DFT results

Crystal & System & Theory & Voronoi spin population of the atom [electrons] \\
\hline
monoclinic hafnium(IV) oxide & lutetium–titanium complex (LuHf–TiHf), charge 0, spin 1/2, about C1 symmetry, nucleus: Ti with 7 O at 1.82 to 2.24 Å, part of the defect, 2.08 Å from the atom with the most spin & r²SCAN on HSE06 geometries & -0.033 \\